Crystal & Space group & System & Method & Remark & Result \\
\hline
amorphous HfO$_{2}$ with 6.7 OH per 100 Å² of surface & - & full inhibitor layer of trimethoxy(propyl)silane (bound by Si(nPr)(OMe)3 + H* → SiC5H13O2* + CH4O), grafting density 2.5 molecules/nm², 1.19 nm² simulation cell & r2SCAN+rVV10 & one patch of a glass that a learned potential made & energy of the highest occupied electronic state of the slab with respect to the vacuum level -5.12 eV; energy of the slab's lowest empty electronic level with the vacuum level at zero -0.83 eV \\
Al1 Ni1 & Pm$\bar{3}$m & step running parallel to [011] on Al-terminated (100) terraces, unreconstructed, one layer high, from the vicinal (2 -1 1) surface with terraces 4.0 Å wide, third lowest-energy edge termination in PBEsol at midway chemical potentials, whose least coordinated atom is Al with 4 neighbours, with 1 more Al atom per period than the crystal and its terraces would have, for the Al atom with 11 neighbours within 2.98 Å & GGA-PBEsol & - & displacement Δz from the ideal bulk site along the outward normal of the vicinal surface 0.02 Å; mean bond strain with respect to the bulk crystal -0.5 % \\
non-crystalline In-Ga oxide of metal composition In:Ga = 1:1 & - & O atom (bonded to 2 In and 2 Ga; 2.76 Å from the defect) at an O vacancy holding one H (charge +1; as H on metal; the missing O was bonded to 1 In and 2 Ga; nearest metals Ga at 1.8 Å, In at 2.0 Å, Ga at 2.7 Å, Ga at 3.0 Å and In at 3.2 Å) & r²SCAN & not checked against measurements; a learned potential made the glass; without the cell's charged background, about 0.2 eV higher per unit of positive charge; with the core hole its sign may differ & initial-state contribution to the O 1s binding energy shift from the average over O atoms in the defect-free film -0.14 eV; ΔE$_{B}$(O 1s, initial state) with respect to the same site in the defect-free cell 0.02 eV \\
gas-phase dissociation SnCl3(OMe) → SnCl3 + OCH3 & - & - & B2GP-PLYP-D3(BJ)//ωB97X-D3(BJ) & not checked against measurements & bond dissociation energy at 0 K 3.07 eV \\
F_Se in free-standing monolayer 2H-WSe$_{2}$ & - & - & HSE06 & such sites, shapes and spins missed their lab check & total magnetic moment (spin only) in charge state +1 0.0 μB; separation between the F atom and its closest neighbour, W, for q = +1 2.22 Å; Bader (QTAIM) charge of the F atom, q = +1 -0.75 e; total magnetic moment (spin only) in charge state 0 1 μB; separation between the F atom and its closest neighbour, W, for q = 0 2.14 Å; Bader (QTAIM) charge of the F atom, q = 0 -0.76 e \\
CH$_{3}$CHCH(a) → CH$_{3}$CCH(a) + H(a) on the Al-terminated (100) face of RuAl & - & - & rev-vdW-DF2 & this method missed its lab check & intrinsic activation energy of the surface step, from the adsorbed reactant 1.06 eV \\
the gas-phase oxygen transfer Ir(acac)(CO)2 + N2O → IrO(acac)(CO)2 + N2 & - & acac: acetylacetonate & ωB97M-V//ωB97X-D3(BJ) & - & Eckart tunnelling factor κ at 100 °C for the highest TS 1.4; Eckart tunnelling factor κ at 200 °C for the highest TS 1.2; Eckart tunnelling factor κ at 300 °C for the highest TS 1.2; Eckart tunnelling factor κ at 400 °C for the highest TS 1.1 \\
the aqueous oxidation of the Si-Si bond of SiF-Si under the dimer of a nine-atom cage cut from Si(100) and capped with H (a cluster model of silicon) by peracetic acid & - & 3 further explicit waters, etchant at 1 mol/L, multistep oxidation & r2SCAN-D4/SMD//B3LYP-D4 & this method missed its lab check & overall free-energy barrier ΔG‡ (25 °C, largest climb from the reactants or any earlier minimum) 58.6 kJ mol⁻¹; log10 k (Eyring, per bond, k in s⁻¹, 25 °C, 1 M etchant) 2.5 \\